TaNiGa (Cmcm)
functional: rSCAN
remark: doubtful: it includes the strain energy of another functional's geometry
relative energy E_rel (reference: F-43m structure): 76.90 meV atom⁻¹